rhombohedral ScAgSe2 (R-3m) by r²SCAN → E_form -1.25 eV atom⁻¹
rhombohedral Al7N3Sb4 (R3) by rSCAN (remark: doubtful: it includes the strain energy of another functional's geometry) → E_form -0.46 eV atom⁻¹
TaMo (C2/m) by PBEsol → E_form -0.16 eV atom⁻¹
rhombohedral YAg2CsCl6 (R-3) by r2SCAN+SOC → E_form -1.79 eV atom⁻¹
V3Mo3Al2C4 (P3m1) by PET-MAD-S 1.6 (machine-learned potential) → E_form -0.34 eV atom⁻¹
monoclinic HfSeTe (C2/m) by r2SCAN+rVV10+SOC (remark: doubtful: it includes the strain energy of another functional's geometry) → E_form -1.25 eV atom⁻¹
orthorhombic TiHf3CN3 (Pmm2) by PBEsol → E_form -1.68 eV atom⁻¹
tetragonal AgLi2PO4 (I-42m) by PBEsol → E_form -2.01 eV atom⁻¹
orthorhombic MoNb2W6Ta3 (Immm) by r²SCAN → E_form -0.08 eV atom⁻¹
tetragonal Pd2PtTi (P4/mmm) by HSE06 → E_form -0.87 eV atom⁻¹
ScGe2SbSe5 (P3m1) by LDA (remark: doubtful: it includes the strain energy of another functional's geometry) → E_form -0.59 eV atom⁻¹
BaTe3 (Cmcm) by PET-OMAD-S (machine-learned potential) (remark: doubtful: it relaxed to a cell whose proportions differ from the given one's by over 8%) → E_form -0.76 eV atom⁻¹
orthorhombic InTi3N (Cmmm) by r2SCAN+D3(BJ) → E_form -1.00 eV atom⁻¹
orthorhombic SnHgSe (Cmme) by rVV10 → E_form -0.29 eV atom⁻¹
RhCu5 (P4/mmm) by r2SCAN+rVV10 → E_form 0.04 eV atom⁻¹
orthorhombic Al2PTaO8 (Cmmm) by r²SCAN → E_form -2.79 eV atom⁻¹